Simulation summary

We ran GGA-PBE on Pt3Se8Zr in P2/m, #10 (pressure: 6 GPa) and found that its D(E) averaged from about 0.4 eV below to about 0.4 eV above EF is 0.293 states/eV per atom.
When ordered Cd0.25Zn0.75Te in Amm2, #38 is calculated with HSE06@PBE, the computed band gap Eg is 1.63 eV.